r2SCAN predicts that aluminium nitride (AlN) [P6<sub>3</sub>mc, #186] (B4 structure, compression ∥ [10-10], uniaxial stress state) has an Al-N bond length (most elongated or least shortened bond) under a compressive strain of 10% of 1.888 Å, an Al-N bond length (most elongated or least shortened bond) under a compressive strain of 12% of 1.887 Å, an Al-N bond length (most elongated or least shortened bond) under a compressive strain of 14% of 1.888 Å, an Al-N bond length (most elongated or least shortened bond) under a compressive strain of 15% of 1.889 Å and an Al-N bond length (most elongated or least shortened bond) under a compressive strain of 16% of 1.892 Å.